Simulation summary

compound, system, method, remark, triplet–singlet energy difference (positive when the singlet is lower) [eV]
a free-standing (111) film of 3 cation layers cut from monoclinic (P21/c) HfO2, with 4 × (O replaced by 2 F) on each face per 49 Å² cell, r2SCAN+rVV10, not checked against measurements; rough, 5.2
freestanding (101)-oriented tetragonal Hf0.5Zr0.5O2 (P42/nmc) thin film with a thickness of 5 cation layers, "indexed on a 3.6 × 3.6 × 5.2 Å cell, Hf and Zr in alternate planes, with 4 × (O added as a peroxide) on each face per 45 Å² cell", r2SCAN+rVV10, not checked against measurements; only metastable; rough, 3.2